Calculated properties

compound; symmetry; case; theory; result
tetragonal molybdenum digermanide; -; uniaxially strained by -2.4% along [100]; HSE06; "density of states within about 0.2 eV of the Fermi level 0.088 states/eV per atom; energy relative to the unstrained cell 9.065 meV/atom; uniaxial stress, positive in tension -8.184 GPa"
ZnPt2In; Cmcm; -; r2SCAN+D3(BJ)+SOC; density of states within about 0.2 eV of the Fermi level 0.243 states/eV per atom
hexagonal Ti2PdAgAl2; P-6m2, No. 187; -; HSE06; density of states within about 0.2 eV of the Fermi level 0.515 states/eV per atom
trigonal Mo2SSe2Te; P3m1, No. 156; -; r²SCAN; density of states within about 0.2 eV of the Fermi level 0.399 states/eV per atom
W3Ge; P4/mmm; on the lattice of V3Ge; HISS; "density of states within about 0.2 eV of the Fermi level 0.375 states/eV per atom; mean Fermi velocity 7.861 10⁵ m/s"
monoclinic ZrVSe2Te2; P2/m, No. 10; -; revTPSS; "density of states within about 0.2 eV of the Fermi level 0.404 states/eV per atom; spin polarisation near the Fermi level 60.62 %; largest spin moment on one atom 1.465 μB"
BaLu2Se3; P-3m1; -; PBEsol+SOC; density of states within about 0.2 eV of the Fermi level 0.417 states/eV per atom
hexagonal Au3Ni2In; P-6m2, No. 187; -; PBEsol; density of states within about 0.2 eV of the Fermi level 0.618 states/eV per atom
cubic HfGa7; Fm-3m, No. 225; -; r²SCAN; density of states within about 0.2 eV of the Fermi level 0.445 states/eV per atom
rhombohedral SrNiBr6; R-3m, No. 166; -; PBEsol; "density of states within about 0.2 eV of the Fermi level 0.287 states/eV per atom; shear modulus (Hill average) 9.21 GPa; Young's modulus (Hill average) 23.31 GPa; elastic constant C11 18.05 GPa; elastic constant C12 7.86 GPa; elastic constant C13 19.70 GPa"
Ag3Pt; I4/mmm; -; r2SCAN+SOC; "density of states within about 0.2 eV of the Fermi level 0.291 states/eV per atom; mean Fermi velocity 8.919 10⁵ m/s"
hexagonal MgZnAl; P-62m, No. 189; -; HSE06; density of states within about 0.2 eV of the Fermi level 0.305 states/eV per atom
tetragonal Y2La2O; P4/mmm, No. 123; -; r²SCAN; "density of states within about 0.2 eV of the Fermi level 1.285 states/eV per atom; Drude plasma energy (mean over directions) 3.942 eV; Drude plasma energy (in the basal plane) 4.141 eV; Drude plasma energy (along c) 3.508 eV; resistivity times mean free path, ρλ (mean over directions) 11.51 10⁻¹⁶ Ω m²; resistivity times mean free path, ρλ (in the basal plane) 10.78 10⁻¹⁶ Ω m²"
hexagonal PtPd3; P-6m2, No. 187; -; LDA; "density of states within about 0.2 eV of the Fermi level 2.209 states/eV per atom; mean Fermi velocity 2.517 10⁵ m/s"
tetragonal SrCr2C2; I4/mmm, No. 139; -1% (001) biaxial strain; PBEsol; "density of states within about 0.2 eV of the Fermi level 0.871 states/eV per atom; spin polarisation near the Fermi level -4.81 %; largest spin moment on one atom 0.229 μB; energy relative to the unstrained cell 1.873 meV/atom; mean in-plane stress, positive in tension -1.980 GPa"
CoPtAl2; Pmc21; on the lattice of CoCuAl2; HISS; "density of states within about 0.2 eV of the Fermi level 0.191 states/eV per atom; spin polarisation near the Fermi level 21.58 %; largest spin moment on one atom 1.570 μB"